Computed values

Calculations on a hydrogen–hydrogen defect pair (H_i–H_i) in 2H-MoS2 (2H polytype, at the measured lattice, charge 0, Ci symmetry, local vibrational mode: the 3rd highest of 4, mainly a rattling of the whole H2 molecule) with r2SCAN yield an isotope shift of the harmonic wavenumber (D in place of H at both of the defect's H) of -154.4 cm-1 and a harmonic H/D wavenumber ratio (D in place of H at both of the defect's H) of 1.317.
Calculations on Br in place of one Ir atom 4.4 Å below the Al/Ir-terminated IrAl(110) surface with RPBE on rescaled rev-vdW-DF2 geometries (remark: the same calculation in rev-vdW-DF2 missed its lab check on pure metals) yield a substitution energy (Br taken from gaseous HBr minus ½ H2, Ir returned to solid Ir) of 6.46 eV.
With r2SCAN, we obtain for an O vacancy holding one H in amorphous In-Ga-Zn oxide (In:Ga:Zn = 2:3:1) (charge +1, with H bonded to Ga at 1.62 Å, Ga at 2.16 Å, and 2.55 Å from the nearest O) (remark: a learned potential made the glass; this method's wavenumbers just missed their lab check) a highest harmonic wavenumber of H of 1681 cm-1 and a Bader charge of H of -0.48 e.
Calculations on the 180° domain wall on the (10-10) plane in wurtzite Al0.917B0.083N (the zigzag inversion boundary IDB*, one random arrangement of 216 sites) with LDA on r2SCAN+rVV10 geometries (remark: not checked against measurements) yield a wall energy of 256 mJ/m² and a mean barrier for the wall to move one step, held flat of 497 mJ/m².
Calculations on the surface reaction CHCO_ads → CHC_ads + O_ads on Ru(0001) with 11.8 × 10¹⁴ cm⁻² of preadsorbed O (1.02 nm² cell) with optB88-vdW//rev-vdW-DF2 (remark: the same calculation in rev-vdW-DF2 missed its lab check on clean surfaces' barriers) yield a reverse activation barrier from the separately adsorbed products of 1.74 eV and an energy of the transition state less that on the clean surface, both relative to the gas of 2.62 eV.
Calculations on an O atom (neighbours In at 2.19 Å (which has 4 O), In at 2.20 Å (5 O), In at 2.22 Å (5 O), In at 2.30 Å (6 O); 2.65 Å from the defect) at an O vacancy holding one H (charge +1; as H on metal; the missing O was bonded to 2 In and 1 Zn; nearest metals Zn at 1.8 Å, In at 2.1 Å, In at 2.1 Å, Ga at 3.3 Å and Zn at 3.5 Å) in amorphous InGaZnO4 generated with a cooling rate of 3 K/ps with HSE06 on r2SCAN geometries (remark: such values missed their lab check; a learned potential made the glass) yield a quadrupole coupling C_Q of ¹⁷O of 3.42 MHz and a field-gradient asymmetry η of 0.37.
Calculations on the band of the O-H stretch of weakly hydrogen-bonded OH bonded to Si (one mode per cell) at the reacting site after the step O-H* + SiCl4 → O-SiCl3* + HCl on amorphous SiO2 with 4.1 OH per nm² (1.5 nm² cell) with r2SCAN+rVV10 (remark: not checked against measurements; one small patch, and a learned potential made the glass; the product may have lower forms) yield an infrared intensity (per cell, field normal to the surface) of 10 km/mol.
Calculations on the addition channel of the gas-phase MoO2F2 + H2 reaction leading to Mo(OH)2F2 with transition-state theory with Eckart tunneling on ωB97M-V//ωB97X-D3(BJ) (remark: not checked against measurements; needs a change of spin, so may be far slower; may be far slower at low pressure; a path in another spin may be far faster) yield a log10 of the reaction probability per collision (100 °C, singlet path, high-pressure limit) of -30.9, a log10 of the reaction probability per collision (200 °C, singlet path, high-pressure limit) of -25.9, a log10 of the reaction probability per collision (300 °C, singlet path, high-pressure limit) of -22.3 and a log10 of the reaction probability per collision (400 °C, singlet path, high-pressure limit) of -19.6.